Crystal, Space group, Case, Method, Remark, Binding energy of one added H atom [eV], Volume that one added H atom takes up [Å³], Change of the cell's net moment with one H atom added [μB]
3R-Pr5Ni19, -, H_{i} defect, DFT (r2SCAN), 4f moments left out, 0.34, 3.5, -0.25
Ba2NiUO6, Fm-3m, interstitial H, DFT (r2SCAN), -, -0.40, 7.4, 0.99